DFT results

1. In6Ga2TeSe7 (Cm), sheet, 2 layers: rVV10 (remark: doubtful) conduction band minimum below the vacuum level 4.8 eV